| Compound | Case | Method | Remark | H(298 K) − ΣH(free reactants, 298 K) [kJ/mol] |
|---|---|---|---|---|
| reactant complex of the gas-phase protolysis TaH3Cp2 + CH3C(O)OH → TaH2(CH3C(O)O)Cp2 + H2 | total electron spin 0 | r2SCAN-D4//ωB97X-D3(BJ) | not checked against measurements | -38.4 |
| product complex of the gas-phase ligand exchange Co(acac)2 + AlH(CH3)2 → CoH(acac) + Al(acac)(CH3)2 | quartet; acac: acetylacetonate | r2SCAN-D4//ωB97X-D3(BJ) | not checked against measurements | -141.8 |
| the product complex of the gas-phase protolysis RhCp(CO)2 + PH3 → Rh(PH2)(CO)2 + CpH | singlet | PBE0-D3(BJ)//ωB97X-D3(BJ) | not checked against measurements | 32.9 |
| post-reaction complex of the ligand exchange SnHCl3 + AlH3 → SnH2Cl2 + AlH2Cl in the gas phase | total electron spin 0 | ωB97M-V//ωB97X-D3(BJ) | not checked against measurements | -146.0 |
| intermediate complex on the reactant side of the transition state for the gas-phase insertion HfI4 + SiHCl → Hf(SiHClI)I3 | total electron spin 0 | PBE0-D3(BJ)//ωB97X-D3(BJ) | not checked against measurements | -92.6 |
| prereaction complex for the ligand exchange Nb(CH3)2Cl3(g) + Al(CH3)3(g) → Nb(CH3)3Cl2(g) + Al(CH3)2Cl(g) | total electron spin 0 | r2SCAN-D4//ωB97X-D3(BJ) | not checked against measurements | -30.5 |
| an intermediate of the gas-phase ligand exchange HfCl4 + Ga(CH3)3 → Hf(CH3)Cl3 + Ga(CH3)2Cl | singlet, with both the old and the new bonds, off the path | r2SCAN-D4//ωB97X-D3(BJ) | not checked against measurements | -38.6 |
| product complex of the gas-phase protonolysis Mo(N(CH3)2)4 + HCOOH → Mo(N(CH3)2)3(HCOO) + HN(CH3)2 | total electron spin 0 | ωB97M-V//ωB97X-D3(BJ) | not checked against measurements | -116.7 |
| product-complex minimum on the gas-phase potential energy surface for the protolysis TaH2(CH3O)3 + H2 → TaH3(CH3O)2 + CH3OH | total electron spin 0 | PBE0-D3(BJ)//ωB97X-D3(BJ) | not checked against measurements | 78.2 |
| intermediate of the gas-phase ligand exchange Ni(acac)2 + AlH(CH3)2 → NiH(acac) + Al(acac)(CH3)2 | triplet, with both the old and the new bonds; acac: acetylacetonate | PBE0-D3(BJ)//ωB97X-D3(BJ) | not checked against measurements; a ground state's spin is unsure | -149.4 |
| NbBr5·(CH3)3CNH2 adduct preceding gas-phase protolysis to Nb((CH3)3CNH)Br4 and HBr | total electron spin 0 | r2SCAN-D4//ωB97X-D3(BJ) | not checked against measurements | -102.3 |
| prereaction complex for the ligand exchange WO(CH3)3F(g) + Al(CH3)3(g) → WO(CH3)4(g) + Al(CH3)2F(g) | total electron spin 0 | PW6B95-D3(BJ)//ωB97X-D3(BJ) | not checked against measurements | -83.1 |